Calculated properties

ωB97M-V//ωB97X-D3(BJ) gives the gas-phase dissociation AlMe2(nPr) → AlMe2 + nPr (remark: not checked against measurements) a bond dissociation energy (BDE) at 0 K of 3.41 eV.